Computed values

r2SCAN predicts that Mg3Zn (Cmcm) has a nearest neighbours (Mg–Zn) of 2.80 Å.

r2SCAN+rVV10 gives TlBaAsS4 (P21/m) a hole mass (along b) of 0.37 m_e, a hole mass (at 21° from the normal to the bc plane) of 5.3 m_e and a hole mass (at 10° from [10−1]) of 7.6 m_e.

r2SCAN+rVV10 gives RbK2As (Fm-3m) a nearest neighbours (K–As) of 3.49 Å and a nearest neighbours (Rb–K) of 3.49 Å.

HSE06 gives Na3Sr2NbSe6 (C2/m) a computed least direct gap of 1.60 eV, a computed band gap with spin-orbit coupling of 1.29 eV and a computed least direct gap with spin-orbit coupling of 1.44 eV.

r2SCAN predicts that ZnAlBS4 (I-4) has an energy above hull of 28 meV/atom, a cohesive energy of 4.19 eV/atom and a density of 2.93 g/cm³.

r2SCAN+rVV10 gives RbLiUSe3 (P21/m) a nearest neighbours (Li–Se) of 2.53 Å, a nearest neighbours (U–Se) of 2.75 Å and a nearest neighbours (Rb–Se) of 3.50 Å.

r2SCAN gives Sc2GeSe (Pmmn) a mean Bader charge (Sc) of 1.62 e, a mean Bader charge (Ge) of -1.83 e and a mean Bader charge (Se) of -1.41 e.

HSE06 gives LiMnFeF6 (P321) a computed least direct gap of 3.02 eV.